Task: estimate the B1WC result for PbSnSi2O8 (space group C2/m) (on the lattice of SnGeSi2O8).
Answer: calculated smallest direct gap 4.148 eV